Task: estimate the DFT-r2SCAN result for monoclinic AlAsS₂ [No. 13].
Answer: computed energy band gap 0.0 eV

Task: estimate the r2SCAN+D3(BJ)-ATM result for Ti2C [P-3m1].
Answer: computed energy band gap 0.0 eV

Task: estimate the B1WC result for monoclinic InGaAl₂BSb₅ [No. 8].
Answer: computed energy band gap 0.8 eV

Q: What does DFT-r2SCAN give for hexagonal Y₂PbC [No. 194]?
A: The computed energy band gap is 0.0 eV.